Computed values

1. NaLiPd6 (C2/m), +2% biaxial strain in the (001) plane: r²SCAN maximum distance from Li to its first-shell neighbors 2.864 Å, (001) out-of-plane strain -2.528 %
2. lithium niobate (No. 12), +1.6% [100] uniaxial strain: GGA-PBEsol maximum distance from Li to its first-shell neighbors 2.103 Å, strain averaged over the two transverse directions -0.269 %
3. Li4MgGeO4 (C2/m), at 5 GPa: GGA-PBEsol maximum distance from Li to its first-shell neighbors 2.142 Å, dilatation ΔV/V -5.124 %
4. LiH2OCl (Cmcm): GGA-PBE maximum distance from Li to its first-shell neighbors 2.064 Å
5. Na5LiS6 (Amm2), -0.75% biaxial strain in the (001) plane: GGA-PBE maximum distance from Li to its first-shell neighbors 2.845 Å, (001) out-of-plane strain 0.452 %
6. ordered Na0.5Li0.5NiO2 (No. 12): GGA-PBE maximum distance from Li to its first-shell neighbors 2.261 Å
7. LiAg2 (P2/m), +1% uniaxial strain along [010]: DFT-LDA maximum distance from Li to its first-shell neighbors 3.148 Å, strain averaged over the two transverse directions -0.514 %
8. LiAgFeTe2 (No. 12), 1.5 GPa: GGA-PBEsol (remark: not the ground state) maximum distance from Li to its first-shell neighbors 2.662 Å, dilatation ΔV/V -3.648 %
9. Li4Mg (No. 12), ε_biax = +1.5% in the (001) plane: GGA-PBEsol maximum distance from Li to its first-shell neighbors 3.778 Å, (001) out-of-plane strain -0.648 %
10. LiBiTi2O6 (No. 25), +1.2% [100] uniaxial strain: GGA-PBE maximum distance from Li to its first-shell neighbors 2.030 Å, strain averaged over the two transverse directions -0.605 %
11. Li2Ag2Sn2Sb3As (Fmm2), -1.6% biaxial strain in the (100) plane: GGA-PBE maximum distance from Li to its first-shell neighbors 3.382 Å, (100) out-of-plane strain 1.544 %
12. Li3Co2NiO6 (No. 12), ε_biax = +1.6% in the (001) plane: GGA-PBEsol maximum distance from Li to its first-shell neighbors 2.292 Å, (001) out-of-plane strain -1.266 %
13. Li2FeO3 (No. 12), ε_biax = -1% in the (001) plane: GGA-PBEsol maximum distance from Li to its first-shell neighbors 2.119 Å, (001) out-of-plane strain 0.523 %
14. lithium manganese(III) oxide (No. 2), ε_biax = -3% in the (001) plane: GGA-PBE maximum distance from Li to its first-shell neighbors 2.255 Å, (001) out-of-plane strain 1.446 %
15. LiHfZr2 (No. 25), +0.75% [001] uniaxial strain: GGA-PBEsol maximum distance from Li to its first-shell neighbors 3.232 Å, strain averaged over the two transverse directions -0.243 %
16. Li2CoRhO4 (C2/m), -1% biaxial strain in the (100) plane: GGA-PBE maximum distance from Li to its first-shell neighbors 2.257 Å, (100) out-of-plane strain 0.712 %